First-principles data

- tetragonal (P42/nmc) Hf0.5Zr0.5O2 with S on 1.56% of the anion sites, stress-free, one quasi-random Hf16Zr16O63S cell: r²SCAN+rVV10 mean Born effective charge of Hf 5.31 e, mean Born effective charge of Zr 5.37 e, mean Born effective charge of O -2.68 e, mean Born effective charge of S -1.99 e